First-principles data

[r2SCAN+rVV10] monoclinic Ag5PTe6 [C2/m]: imaginary part of the interband dielectric function at 0.5 eV = 138, imaginary part of the interband dielectric function at 0.75 eV = 60, imaginary part of the interband dielectric function at 1 eV = 27, imaginary part of the interband dielectric function at 1.25 eV = 15, imaginary part of the interband dielectric function at 1.5 eV = 12, imaginary part of the interband dielectric function at 2 eV = 20